{"formula": "TiBeSi", "sg": "P-6m2, #187", "xc": "DFT (r2SCAN)", "formation energy per atom [eV per atom]": -0.55}